Crystal & System & Method & Remark & Segregation energy from a substitutional site in bulk Al3Sc (negative if bound) (most stable site) [eV] \\
\hline
Cu substituting for Sc at the Σ5 (310)[001] symmetric tilt grain boundary in L12 Al3Sc & one solute atom per 1.06 nm² & PBEsol & not checked against measurements; the solute relaxes over 1 Å off that site & -0.91 \\